## NbW$_4$ in #87
RPA@r²SCAN results
formation energy: -0.03 eV/atom

## NaLiCd2I6 in Cm
DFT (r2SCAN) results
formation energy: -1.13 eV/atom

## Mg$_3$CdZn$_2$Se$_6$ in #156
DFT-LDA results
remark: doubtful: it includes the strain energy of another functional's geometry
formation energy: -0.90 eV/atom

## Y$_2$ZnSi$_2$ in #71
hybrid DFT (HSE06) results
formation energy: -0.71 eV/atom

## CuSiAsS in #160
SevenNet-0 (machine-learned potential) results
formation energy: -0.29 eV/atom

## La$_2$Sn$_2$Te in #166
DFT (PBEsol) results
formation energy: -0.98 eV/atom

## Sc$_4$GeO$_8$ in #12
MACE-MPA-0 (machine-learned potential) results
formation energy: -3.17 eV/atom

## LaScNi$_2$Al$_4$ in #38
hybrid DFT (HSE06) results
remark: doubtful: it includes the strain energy of another functional's geometry
formation energy: -0.62 eV/atom

## Rb$_2$AuH in #166
hybrid DFT (HSE06) results
formation energy: -0.16 eV/atom

## NaLaAuBi in #216
DFT (PBEsol) results
formation energy: -0.64 eV/atom

## Y$_2$Pt$_3$PdSi$_2$ in #156
DFT (r2SCAN) results
formation energy: -1.10 eV/atom

## BaMgW$_2$O$_8$ in #119
DFT (r2SCAN) results
formation energy: -2.52 eV/atom

## Ni5Au in P4/mmm
DFT (r2SCAN) results
formation energy: 0.10 eV/atom

## BaAlInO$_4$ in #173
PBEsol+D3(BJ) results
formation energy: -2.49 eV/atom

## Cu5In in C2/m
WC results
remark: doubtful: it includes the strain energy of another functional's geometry
formation energy: 0.02 eV/atom

## ordered TiMnAl$_{1.5}$Ga$_{0.5}$ in #107
DFT (PBEsol) results
formation energy: -0.32 eV/atom

## Ti7Al in P4/mmm
PET-OMat-S (machine-learned potential) results
formation energy: -0.10 eV/atom

## Ti2Mo2C3 in C2/m
optB86b-vdW results
remark: doubtful: it includes the strain energy of another functional's geometry
formation energy: -0.64 eV/atom

## V$_2$ZnPd$_5$ in #139
SevenNet-l3i5 (machine-learned potential) results
formation energy: -0.23 eV/atom

## V$_3$PtN in #221
PET-OMAD-S (machine-learned potential) results
formation energy: -0.90 eV/atom

## Sr$_2$ThAg$_2$S$_5$ in #12
rev-vdW-DF2 results
formation energy: -1.61 eV/atom

## Al4BP5 in R3m
LAK results
remark: doubtful: it includes the strain energy of another functional's geometry
formation energy: -0.53 eV/atom

## SnBiSe$_3$ in #148
rVV10 results
formation energy: -0.31 eV/atom

## CrCoGe in #194
PET-OMat-S (machine-learned potential) results
formation energy: -0.10 eV/atom